## vacant O site in amorphous In2O3, E_F at the CBM, referenced to ½O2
HSE06 (relaxed in HSE06) results
remark: a learned potential made the glass; not checked against measurements
standard deviation over samples of the lowest formation energy plus long-range migration barrier, charge +2: 0.27 eV

## Mo/W(110), single adatom at a close-packed step
transition-state theory on r²SCAN+rVV10 results
remark: this method missed its lab check on barriers; the slab's magnetism may be an artefact; the prefactor is assumed, and may be tenfold off
push-out rate per path for descending the step at 25 °C: 4.6e-12 s⁻¹
push-out rate per path for descending the step at 100 °C: 2.6e-07 s⁻¹
push-out rate per path for descending the step at 250 °C: 0.067 s⁻¹
push-out rate per path for descending the step at 400 °C: 67 s⁻¹

## zinc blende gallium monoarsenide, oxygen-vacancy pair (O_As–V_Ga), most favourable atomic arrangement for each defect charge
DD-r²SCAN results
defect relaxation volume for q = 0: -28.0 Å3
biaxial strain coefficient of the formation energy, (001) plane, tensile strain positive, charge state q = 0: 150 meV/%
strain sensitivity of the defect formation energy under [110] uniaxial tensile stress, signed minimum over orientations (q = 0): 17 meV/%
highest slope of formation energy vs. tensile strain among defect orientations, uniaxial stress along [110], charge 0: 130 meV/%

## amorphous SiO2 with a surface OH density of 4.1 nm⁻², Sn atom (in C2H6NSn; bonded to N, and to 3 O of the surface) of the adsorbed product of the step O-H* + (O)2Sn(NMe2)2* → (O)3Sn(NMe2)* + HNMe2 (earlier: Sn(NMe2)4 binds at O-H and loses NMe2 as HNMe2, then the grafted group loses NMe2 as HNMe2 to another O-H), at a coverage of 0.69/nm²
r²SCAN+rVV10 results
remark: one small patch, and a learned potential made the glass; the surface is metastable, as it has a lower form; the product may have lower forms
tin–nitrogen bond length: 1.99 Å
shortest adsorbate–surface Sn–O distance: 1.98 Å
longest Sn–O bond length to the surface: 2.00 Å
height above the topmost non-hydrogen atom of the adsorbate-free surface: -0.1 Å